DFT results

At the DFT (LDA) level, AsS (arsenic monosulfide) (Cmc2_1) (remark: doubtful: it includes the strain energy of another functional's geometry) shows an energy relative to the C2/c structure of 164.4 meV/atom. According to RPA@r²SCAN, Mg2Al (Cmcm) has an energy relative to the C2/c structure of -0.240 meV/atom. According to PBEsol+D3, KAlTe2 (Immm) (remark: doubtful: it includes the strain energy of another functional's geometry) has an energy relative to the C2/c structure of 50.07 meV/atom.